| compound | space group | case | theory | formation energy [eV/atom] |
|---|---|---|---|---|
| Cl$_7$Fe$_2$Fr | P2/c, No. 13 | - | r2SCAN+U | -1.3 |
| AgO$_5$PTi | Pnna, No. 52 | non-spin-polarized | r2SCAN+rVV10 | -2.4 |
| N$_2$O$_6$Sn | P2$_1$/m, No. 11 | - | r2SCAN+rVV10 | -0.6 |
| BiFeMnO$_{12}$Sr$_3$Ta$_2$ | Cc, No. 9 | - | DFT (r2SCAN) | -2.7 |